First-principles data

When the (110) surface of Co2ZnSi (P4/mmm) (15.2 Å film) is calculated with r2SCAN, the work function Φ is 4.89 eV.
We ran r2SCAN on the (101) face of tetragonal MnSrSb2 (P4/nmm, No. 129) (12.2 Å film) (remark: not the ground state; doubtful) and found that its work function Φ is 4.17 eV.
We ran LDA on the (100) face of tetragonal In5N2P2Sb (I-4m2, No. 119) (5.9 Å film) and found that its work function Φ is 4.66 eV.
We ran r2SCAN on the (110) surface of Co3Pt2Al (P4/mmm) (7.6 Å film) and found that its work function Φ is 4.76 eV.
We ran PBEsol on a (110) film of CaYS2 (about 11 Å thick ({100} on the underlying cubic axes), with Ba for the outermost Ca) (remark: doubtful) and found that its work function Φ is 2.16 eV.
When the (100) face of orthorhombic ordered PtGe0.5Sn0.5 (Pmmn, No. 59) (6.0 Å film) is calculated with MS-B86bl, the work function Φ is 4.54 eV.
We ran r2SCAN+SOC on the (11-20) surface of YHfN2 (R-3m) (8.2 Å film) and found that its work function Φ is 2.83 eV.
When the (110) face of cubic ZnAuLaCa (F-43m, No. 216) (7.7 Å film) is calculated with HISS+SOC, the work function Φ is 2.95 eV.